First-principles data

crystal & case & method & V/N [Å³ per atom] \\
\hline
rocksalt SrTe & +2.4% biaxial strain in the (110) plane & DFT-PBEsol & 37.2 \\